r2SCAN+rVV10 run on Gd2Ti2O7(100)/Lu2O3(100) finished: ideal work of separation = 1.41 J/m2, shortest interatomic distance across the interface = 1.89 angstrom, interface dipole potential = -0.0880 eV
r2SCAN with HSE06 band edges run on In2AsP(110)–IrSi interface (remark: this method failed a lab check: a barrier's change between two contacts on one III–V crystal; this method failed a lab check: a barrier's change between two nitrides or other such compounds on Si or Ge) finished: Φ_Bn = 0.00638 eV, Φ_Bp = 0.744 eV
r2SCAN+rVV10 run on P-3m1 SrZn2As2(0001) on F-43m AlAs(111)B, fit 3 finished: ideal work of separation = 1.31 J/m2, shortest interatomic distance across the interface = 2.41 angstrom, interface dipole potential = -0.134 eV
r2SCAN+rVV10 with HSE06 band edges run on BiOBr(001)/SrTiO3(100) interface finished: valence band step from SrTiO3 to BiOBr = -1.44 eV, conduction band step from SrTiO3 to BiOBr = -1.98 eV
r2SCAN+rVV10 with HSE06 band edges run on Lu2SiO5(20-1)/ThSe2(101) interface finished: valence band step from ThSe2 to Lu2SiO5 = -2.01 eV, conduction band step from ThSe2 to Lu2SiO5 = 3.45 eV
r2SCAN+rVV10 run on P-4m2 AlInP2(100) [zincblende (110)] on Fm-3m LaP(100) finished: ideal work of separation = 0.784 J/m2, shortest interatomic distance across the interface = 2.70 angstrom, interface dipole potential = 1.20 eV
r2SCAN+rVV10 run on Au(110)/Cu2MgSiSe4(110), lattice match 3 finished: shortest interatomic distance across the interface = 2.50 angstrom, interface dipole potential = 0.306 eV
r2SCAN+rVV10 run on GaO2H(100)/CaTiO3(100) finished: ideal work of separation = 1.33 J/m2, shortest interatomic distance across the interface = 1.68 angstrom, interface dipole potential = 0.995 eV